Q: What does HISS give for monoclinic Pb1 Rb2 Se4 Sn1 Sr1 (Cm) (remark: doubtful: it includes the strain energy of another functional's geometry)?
A: The alloy formation enthalpy from the C2/m parent compounds Rb2SrSn2Se4 and Rb2SrPb2Se4 is -0.396 meV/atom.